Simulation summary

| crystal | case | functional | remark | binding energy (positive if bound) relative to interstitial H 5.3 Å into the amorphous Al2O3 (Fermi level at the CBM of β-Ga2O3) [eV] |
|---|---|---|---|---|
| an O vacancy with added H near the interface of amorphous Al2O3 on β-Ga2O3(-201) | 1.4 Å into the amorphous Al2O3 from interface 1 | HSE06 hybrid DFT | one site in one model; not checked against measurements | 1.09 |